grain-boundary H in bcc W, S3 (112)[1-10] symmetric tilt boundary, one impurity atom per 0.74 nm² by PBEsol (remark: the same calculation in r2SCAN missed its lab check) → segregation energy at the most stable site, relative to an interstitial site in bulk W (negative = favorable segregation) -0.67 eV